{"formula": "GaN (10-10) surface, otherwise clean", "case": "reaction CH3* + H* → CH4(g) (recombinative desorption) at two bonded surface atoms (In-CH3 and N-H), 1.32 nm² cell", "xc": "transition-state theory on rev-vdW-DF2//r2SCAN+rVV10", "remark": "r2SCAN+rVV10 missed its lab check on barriers", "log10 of the rate constant of crossing the barrier in s⁻¹ (700 °C)": 0.2, "log10 of the rate constant of crossing the barrier in s⁻¹ (900 °C)": 2.4, "log10 of the rate constant of crossing the barrier in s⁻¹ (1100 °C)": 3.9}
{"formula": "alpha-SnO", "sg": "P4/nmm", "case": "F on O's site next to In on Sn's site, charge 0, atom: O with 3 Sn at 2.16 to 2.23 Å, 1 In at 2.41 Å and 1 F at 2.70 Å, 2.4 Å from the defect", "xc": "r2SCAN", "Bader charge of O (ground state) [e]": -1.30, "change in the Bader charge of O (from the perfect crystal) [e]": 0.02}